{"formula": "gaseous Fe(CO)3(NCMe)⁻", "case": "doublet, rearranged, anion of: (acetonitrile)tricarbonyliron", "xc": "ωB97X-D3(BJ)", "stockholder (Hirshfeld) charge on Fe [e]": -0.07, "net Hirshfeld spin population at the Fe site": 1.07}
{"formula": "gaseous Fe(CO)3(thf)⁻", "case": "doublet, anion of: tricarbonyl(tetrahydrofuran)iron", "xc": "ωB97X-D3(BJ)", "stockholder (Hirshfeld) charge on Fe [e]": -0.12, "lowest carbonyl ligand Hirshfeld charge q(CO) [e]": -0.33, "maximum Hirshfeld ligand charge q_max(CO) [e]": -0.29, "Hirshfeld charge on the tetrahydrofuran ligand [e]": 0.08, "net Hirshfeld spin population at the Fe site": 1.37, "lowest Hirshfeld spin population among the carbonyl ligands": -0.13}